Computed values

Crystal & Symmetry & System & Theory & Remark & Surface energy [J/m2] \\
\hline
MgZrPdAg(110) surface & F4̄3m & 13.9 Å thick & r2SCAN+SOC & - & 1.31 \\
InGaSSe & Pmn21 & (100) surface, 3.9 Å film & DFT-PBEsol & - & 0.22 \\
BaMg₂Si₂(100) surface & I4/mmm & 11.5 Å thick & MACE-MPA-0 (machine-learned potential) & - & 0.83 \\
HgGeSe & Pmn21 & (110) surface, 6.6 Å film & DFT-PBEsol & - & 0.24 \\
Rh₃Cu₄(110) surface & I4/mmm & 9.4 Å thick & DFT-r2SCAN & - & 2.20 \\
Hf₃RhPd₂Al₃(101̄0) surface & P6̄2m & 12.4 Å thick & mBEEF & doubtful: it includes the strain energy of another functional's geometry & 2.00 \\
Sr8N4O & F-43m & (001) surface, 16.2 Å film & DFT-PBEsol & - & 0.46 \\
HCdOF(010) surface & Pmn2₁ & 11.0 Å thick & DFT-r2SCAN & - & 0.45 \\
LaY₄Au₅(110) surface & P4/mmm & 5.0 Å thick & DFT-r2SCAN & - & 1.00 \\
CaPdAgZn(112̄0) surface & R3m & 4.4 Å thick & DFT-r2SCAN & - & 0.94 \\
TiNb4Mo5 & P4/mmm & (101) surface, 12.5 Å film & rVV10 & doubtful: it includes the strain energy of another functional's geometry & 3.11 \\
Pt₃Pd₂Cu(101̄0) surface & P3̄m1 & 9.4 Å thick & DFT (LDA) & doubtful: it includes the strain energy of another functional's geometry & 2.26 \\